Computed values

Calculations on polar orthorhombic (Pca21) Hf0.5Zr0.5O2 with Sc on 12.5% of the cation sites and compensating vacancies on 3.12% of the O sites (on a (001) polar-phase template at +2% epitaxial strain, in its own energetically favored orientation, one Hf14Zr14Sc4O62 quasirandom configuration) with DFT-PBEsol (remark: not checked against measurements) yield a shortest pseudocubic lattice parameter of 4.981 Å, a second-longest pseudocubic lattice parameter of 5.138 Å and a length of the longest pseudocubic cell edge of 5.313 Å.
With hybrid DFT (HSE06), we obtain for a pair made of substitutional lanthanum on the hafnium site and substitutional scandium on the hafnium site (La_Hf–Sc_Hf) in ordered Hf0.5Zr0.5O2 (Pc) (polar orthorhombic phase, Hf and Zr in alternate (001) planes, charge -1, spin 1/2, about C1 symmetry, nucleus: O with 1 O at 2.08 Å, 1 Zr at 2.09 Å, 1 Sc at 2.10 Å and 1 La at 2.31 Å, with the most spin) (remark: this charge is never the stable one) a spin-up minus spin-down p occupation in the atom's PAW sphere of 0.460 electrons.
Calculations on a surface O atom (bonded to H and Ti, and to Ti of the adsorbate; 0.4 Å above the adsorbate-free surface's top heavy atom) beside the adsorbed product of the step O-Ti(OMe)3* + H2O → O-Ti(OH)(OMe)2* + MeOH (earlier: Ti(OMe)4 monomer binds at O-H and loses OMe as MeOH) on hydroxylated anatase TiO2(001), with 4.7 terminal OH per nm² (coverage 0.78 per nm²) with PBEsol ΔSCF on r²SCAN+rVV10 geometries (remark: its lab check passed, but had no case like this; the real surface's full reconstruction is left out; the product may have lower forms) yield an E_B(O 1s) (adsorbate-free surface E_vac = 0, calibrated to one experimental line) of 537.58 eV and an O 1s binding energy shift relative to the substrate peak of 1.89 eV.
Calculations on an O atom (bonded to 3 Ga; 3.40 Å from the defect) at interstitial H (charge +1; as a hydroxyl; nearest metals Ga at 2.4 Å, Ga at 2.5 Å, Zn at 2.8 Å, Zn at 2.8 Å and Ga at 3.0 Å) in a-GaZnO (Ga:Zn = 1:1) with LAK on r²SCAN geometries (remark: such values missed their lab check; a learned potential made the glass) yield a ¹⁷O quadrupole coupling C_Q (eQV_zz/h) of 4.68 MHz.
Calculations on a pair made of substitutional boron on the aluminum site and substitutional magnesium on the aluminum site (B_Al–Mg_Al) in 2H-aluminum nitride (charge state -1) with DFT (r2SCAN) yield a net Bader charge of one nitrogen atom located 3.4 Å from the centre of the defect of -2.37 e, a net Bader charge of one aluminum atom located 3.5 Å from the centre of the defect of 2.40 e, a net Bader charge of one nitrogen atom located 3.5 Å from the centre of the defect of -2.40 e, an average Bader charge of 3 Al atoms 4.0 Å from the defect center of 2.39 e, a net Bader charge of one aluminum atom located 4.1 Å from the centre of the defect of 2.40 e and a net Bader charge of one aluminum atom located 4.2 Å from the centre of the defect of 2.40 e.
Calculations on adsorbed CH2C(O)CHCCH on Al-terminated NiAl(100) with rev-vdW-DF2 yield a shortest adsorbate-to-substrate C–Al bond distance of 2.03 Å, a shortest adsorbate-to-substrate O–Al bond distance of 1.88 Å, a maximum C-C bond length within the adsorbate of 1.45 Å and an adsorbate C–O bond length of 1.34 Å.
With r²SCAN+rVV10, we obtain for the reaction Si-O + H2S → Si-SH + H-O of one molecule with one Si-O bond in Si32C16O48H32 model of organosilicate glass (SiCOH) in which one bridge in four is CH2 (at the transition state for one 1.63 Å bond selected for low TS energy, attacked Si coordinated to 3 O and 1 C, leaving O to 2 Si at 138° to that bond) (remark: the glass is a bond-switching model) a Bader charge on the attacked Si atom of 2.96 e, a Bader charge of the leaving oxygen of -1.46 e, a q_Bader(S of the molecule) of -0.60 e and an atoms-in-molecules (AIM) net charge of the transferred hydrogen of 0.61 e.
With PBEsol on r²SCAN geometries, we obtain for interstitial He at the intrinsic stacking fault on (111) in cubic platinum (Fm-3m) (remark: not checked against measurements) a minimum segregation energy over the fault sites (E_seg < 0 when bound) of -0.669 eV.
With HSE06 on r²SCAN geometries, we obtain for an H atom (neighbours Ga at 1.57 Å (which has 4 O); nearest O at 2.42 and 2.69 Å; H at 2.04 Å) at an O vacancy holding two H (charge 0; as two H on metals; the missing O was bonded to 1 In and 2 Ga; nearest metals Ga at 2.0 Å, Ga at 2.2 Å, In at 2.3 Å, Ga at 2.8 Å and Ga at 3.5 Å) in a-InGaO (In:Ga = 1:2) (remark: such values missed their lab check, which had only other elements; a learned potential made the glass) a ²H quadrupole coupling constant C_Q of 0.073 MHz and a quadrupolar asymmetry of 0.07.
With hybrid DFT (HSE06), we obtain for a Si dangling bond back-bonded to two C and one O near the SiO2/3C-SiC(001) interface (0.8 Å into the 3C-SiC from interface 2) (remark: one site in one model; this method missed its lab check) an isotropic 29Si hyperfine parameter at the most spin-polarized atom in charge state 0 of -791.4 MHz.
Calculations on the removal of one surface atom as CCl(g) on Cl/diamond(100), coverage 7.9 Cl nm⁻², adsorbed on the clean 2×1 reconstruction with symmetric dimers (cell area 1.01 nm²) with HSE06//r²SCAN+rVV10 (remark: not checked against measurements; an upper bound; r2SCAN+rVV10's magnetism here may be an artefact) yield a lowest-energy removal cost among the sites examined, any ligands taken off the surface of 8.15 eV.
Calculations on the band of the Hf-O stretch of O bonded to Hf and Mo (mixed with the Hf-O stretch of OH bonded to three Hf; the lower in wavenumber of 2 such; one mode per cell) at the reacting site after the step O-H* + O-MoO2Cl* → (O)2MoO2* + HCl (earlier: MoO2Cl2 binds at O-H and loses Cl as HCl) on hydroxylated monoclinic HfO2(-111), with 2.3 terminal OH and 2.3 bridging OH per nm² (1.3 nm² cell) with rev-vdW-DF2 (remark: other bonds also changed, which the equation doesn't show; the product may have lower forms) yield a d_avg of the bonds involved in the stretching mode of 2.128 Å.
With DFT (r2SCAN), we obtain for a Zn atom (bonded to 5 O; to 4 O without the defect; 3.13 Å from the defect) at an O vacancy (charge +2; the missing O was bonded to 1 In and 3 Zn; nearest metals Zn at 2.2 Å, Zn at 2.2 Å, Zn at 2.3 Å, In at 2.4 Å and Zn at 3.0 Å) in amorphous In-Ga-Zn oxide (In:Ga:Zn = 1:3:6) (remark: such values missed their lab check; a learned potential made the glass; includes a lasting rearrangement of the glass) a QCC C_Q for Zn-67 of 23.7 MHz and a quadrupolar asymmetry of 0.81.
Calculations on substitutional zinc on the hafnium site (Zn_Hf) in tetragonal hafnium silicate (I4_1/amd) (charge -1, spin 1/2, about Cs symmetry, nucleus: O with 1 Si at 1.57 Å and 1 Hf at 2.09 Å, 2.54 Å from the atom with the most spin) with PBEsol on HSE06 geometries (remark: this charge is never the stable one; the sign means little, as η is near 1) yield an e²qQ/h for ¹⁷O of 3.28 MHz.
Calculations on the aqueous etch step in which OH⁻ breaks the Si-N bond of SiF2-NH in silicon nitride modeled as the ring cluster SiF2NH(SiH2NH)3 (plus 3 explicit H2O, etchant conc. 1 M, proceeding associatively) with ωB97M-V/SMD//B3LYP-D4 (remark: this method missed its lab check; in ωB97M-V/SMD it lies below a neighboring minimum, so is no barrier from that side) yield a Gibbs free energy change from the isolated reactants to the second transition state (involving 2 H transfers) at 25 °C of 25.4 kJ/mol and a G(TS3, H transfer) − G(isolated reactants) at 25 °C of 6.0 kJ/mol.
Calculations on substitutional tin on the zirconium site (Sn_Zr) in monoclinic zirconia (P2_1/c) (spin magnetic moments of 1 and 0 μB in charge states -1 and -2, respectively) with hybrid DFT (HSE06) (remark: one charge is never the lowest (negative U)) yield a trap level E_t − E_v (1−/2−) of 4.11 eV and a trap depth E_c − E_t (1−/2−) of 1.18 eV.